CdZn3S3Te (P3m1), +0.75% uniaxial strain along [1-100] | HSE06 | computed band gap: 1.1 eV
AlGaSSe2TeZn (#1) | HSE06 | transverse speed of sound in a polycrystal: 2.361 km/s | elastic Debye temperature: 265.6 K
CdCu2I4 (#111) | HSE06 | density: 5.159 g/cm³ | mean distance to the nearest neighbour: 2.676 Å | lattice constant a: 6.197 Å | lattice constant c: 6.261 Å | mean distance from the Cu site to its 4 nearest neighbours: 2.652 Å
In2PdPtTi2Zn2 (#115) | HSE06 | volume: 16 Å³ per atom
Li2In (Cmcm) | vdW-DF3-opt1 | density of states within about 0.2 eV of the Fermi level: 0.277 states/eV per atom
CdCl4Na2 (#65) | PBEsol | lowest optical phonon at the zone centre (negative if imaginary): 63.35 cm⁻¹ | mean electronic relative permittivity: 2.783 | long-wavelength refractive index (mean over directions): 1.668
I5In2K3 (#139) | PBEsol | mean electron mass: 0.30 electron masses
Nb3Ta4W (#123) | r²SCAN+rVV10 | computed band gap: 0.0 eV
CNNb2Ta2 (#156), -1% biaxial strain in the (0001) plane | r²SCAN | lattice constant a: 3.085 Å | lattice constant c: 9.869 Å | density: 11.71 g/cm³ | mean distance to the nearest neighbour: 2.173 Å | shortest distance from Ta to its first shell of neighbours: 2.157 Å | longest distance from Ta to its first shell of neighbours: 2.175 Å
CSi7 (#115), at 15 GPa | r²SCAN | change in volume: -10.30 %
GeMg2Pd2Sn3Sr2 (#5) | PBEsol | density of states within about 0.4 eV of the Fermi level: 0.413 states/eV per atom | shear modulus (Hill average): 24.86 GPa | Young's modulus (Hill average): 65.62 GPa | highest zone-centre vibration of the computed cell: 293.3 cm⁻¹ | energy of mixing from SrMgPdGe2 and SrMgPdSn2 in the I-4m2 structure: -1.552 meV/atom | Poisson's ratio (Hill average): 0.320
AlY2Sc (P4/mmm) | HSE06 (remark: without LO-TO splitting) | top optical phonon: 232 cm⁻¹
NbW (#67) | OFR2 | density of states within about 0.2 eV of the Fermi level: 0.655 states/eV per atom | mean Fermi velocity: 5.957 10⁵ m/s
Cu2GaInSSe3 (#8) | PBEsol | shear modulus (Hill average): 27.24 GPa | Young's modulus (Hill average): 72.40 GPa | highest zone-centre vibration of the computed cell: 319.3 cm⁻¹ | energy of mixing from Cu2InGaS4 and Cu2InGaSe4 in the I-42m structure: 2.663 meV/atom | Poisson's ratio (Hill average): 0.329 | longitudinal speed of sound in a polycrystal: 4.403 km/s
Li2O (#225), +1.5% uniaxial strain along [111] | LDA | mean electron mass: 0.50 electron masses
BrCoO6Sr (#149), +1% uniaxial strain along [0001] | r²SCAN (remark: without LO-TO splitting) | top optical phonon: 707 cm⁻¹